{"compound": "Ca2Zr3O8", "space_group": "R-3m", "method": "r2SCAN", "ρ_calc [g/cm^3]": 4.27, "energy relative to competing phases [meV/atom]": 73, "cohesive energy per atom [eV atom⁻¹]": 6.94}